Task: estimate the DFT-HSE06 result for a neutral Sr vacancy in SrLaGe4 (space group I-4m2) (30-atom cell, from the pure elements) (remark: doubtful: it includes the strain energy of another functional's geometry).
Answer: E_f 2.83 eV

Q: What does DFT-PBEsol give for LiC2HO2 (space group P-1)?
A: The E_form is -1.10 eV/atom.

Q: What does DFT-r2SCAN give for the (110) surface of Rh5Zn4Si (space group P4/mmm) (4.2 Å film) (remark: doubtful)?
A: The average DOS within approximately ±0.2 eV of the Fermi level is 0.910 states/eV per atom.

Q: What does DFT-r2SCAN give for Bi substituting for Pb (4-fold site) in BaPb2F5I (space group P4/nmm) (1 in 8)?
A: The total spin magnetic moment of the cell is 1 μB and the highest spin moment of any atom is 0.219 μB.

Q: What does DFT-r2SCAN give for the Ga(Ge) defect (next to 4 Cu and 4 V) in tetragonal Cu2Ge4VZr (space group P4mm, no. 99) (1 out of 16)?
A: The average DOS within approximately ±0.4 eV of the Fermi level is 0.322 states/eV per atom.

Q: What does r2SCAN+rVV10 give for D022 Ni3Ta?
A: The average DOS within approximately ±0.2 eV of the Fermi level is 0.361 states/eV per atom and the average Fermi velocity is 4.546 10⁵ m/s.

Q: What does PET-OMat-S (machine-learned potential) give for CrB-type GeY (110) (3.9-Å-thick slab)?
A: The surface energy is 1.35 J/m^2.

Q: What does mTASK give for rock salt potassium bromide (001) (space group Fm-3m, no. 225) (19.7-Å-thick slab) (remark: doubtful)?
A: The absorbed-to-incident intensity ratio I_abs/I_0 at 589 nm (free-standing film) is 0.000 % and the absorbed-to-incident intensity ratio I_abs/I_0 at 193 nm (free-standing film) is 0.004 %.

Task: estimate the DFT-HSE06 result for hexagonal FeHf2V3 (space group P6_3/mmc, no. 194).
Answer: average DOS within approximately ±0.4 eV of the Fermi level 0.636 states/eV per atom

Q: What does DFT-PBEsol give for orthorhombic HfNTi2 (100) (space group Cmmm, no. 65) (9.1-Å-thick slab)?
A: The average DOS within approximately ±0.2 eV of the Fermi level is 0.878 states/eV per atom.

Q: What does optB88-vdW give for tetragonal Ca2MgSr2 (space group I4/mmm, no. 139)?
A: The average DOS within approximately ±0.2 eV of the Fermi level is 1.078 states/eV per atom.

Task: estimate the DFT-r2SCAN result for a neutral Pb vacancy (next to 2 Se and 4 Te) in Pb4SeTe3 (space group Cmmm) (32-atom cell, from the pure elements).
Answer: E_f 2.36 eV

Q: What does MACE-MPA-0 (machine-learned potential) give for Ni substituting for Si in beta-ZrSi (space group Cmcm) (1 in 12)?
A: The substitution energy E_sub is 0.59 eV.

Q: What does EAM (force field) give for tetragonal Fe8Pt (space group I4/mmm, no. 139)?
A: The volume is 11.6 Å3/atom.

Q: What does PET-OMAD-S (machine-learned potential) give for the Ag(In) defect in tetragonal In2Pt9Zn (space group P4/mmm, no. 123) (1 out of 4)?
A: The substitution energy E_sub is 1.69 eV.

Task: estimate the DFT-HSE06 result for orthorhombic I5InTl4 (010) (space group Immm, no. 71) (6.9-Å-thick slab).
Answer: nearest-neighbor distance averaged over all atoms 3.285 Å, geometric slab thickness excluding atomic radii 3.438 Å and minimum distance between any two atoms 3.227 Å